{"formula": "SnNbScC", "sg": "P6_3mc, No. 186", "xc": "DFT (r2SCAN)", "product of resistivity and electron mean free path along the least favourable axis [×10⁻¹⁶ Ω m²]": 25.8}
{"formula": "Zn3Pd2Ce", "sg": "P6/mmm, No. 191", "xc": "DFT (r2SCAN)", "product of resistivity and electron mean free path along the least favourable axis [×10⁻¹⁶ Ω m²]": 13.8, "degree of spin polarization of the current [%]": -23}
{"formula": "Ga3Zn2Mg2", "sg": "C2/m, No. 12", "xc": "DFT (r2SCAN)", "product of resistivity and electron mean free path along the least favourable axis [×10⁻¹⁶ Ω m²]": 16.3}
{"formula": "NiY4Ge8", "sg": "Pmm2, No. 25", "xc": "DFT (r2SCAN)", "product of resistivity and electron mean free path along the least favourable axis [×10⁻¹⁶ Ω m²]": 65.5}
{"formula": "ZnFe9Ge2", "sg": "I4/mmm, No. 139", "xc": "DFT (r2SCAN)", "product of resistivity and electron mean free path along the least favourable axis [×10⁻¹⁶ Ω m²]": 14.5, "degree of spin polarization of the current [%]": 71}
{"formula": "PdAu3Al2", "sg": "C2/m", "xc": "DFT (r2SCAN)", "product of resistivity and electron mean free path along the least favourable axis [×10⁻¹⁶ Ω m²]": 16.6}
{"formula": "BaC6", "sg": "P63/mmc", "xc": "DFT (r2SCAN)", "product of resistivity and electron mean free path along the least favourable axis [×10⁻¹⁶ Ω m²]": 40.5}
{"formula": "In5CuLa6", "sg": "Cmmm, No. 65", "xc": "DFT (r2SCAN)", "product of resistivity and electron mean free path along the least favourable axis [×10⁻¹⁶ Ω m²]": 33.5}
{"formula": "Pt3IrNb12", "sg": "Pmmm, No. 47", "xc": "DFT (r2SCAN)", "product of resistivity and electron mean free path along the least favourable axis [×10⁻¹⁶ Ω m²]": 20.8}
{"formula": "In3MoTi4", "sg": "P4/mmm, No. 123", "xc": "DFT (r2SCAN)", "product of resistivity and electron mean free path along the least favourable axis [×10⁻¹⁶ Ω m²]": 90.6}
{"formula": "GdCu2Ge2", "sg": "I4/mmm", "xc": "DFT (r2SCAN)", "product of resistivity and electron mean free path along the least favourable axis [×10⁻¹⁶ Ω m²]": 19.1}
{"formula": "MgPtAl", "sg": "Pnma", "xc": "DFT (r2SCAN)", "product of resistivity and electron mean free path along the least favourable axis [×10⁻¹⁶ Ω m²]": 15.0}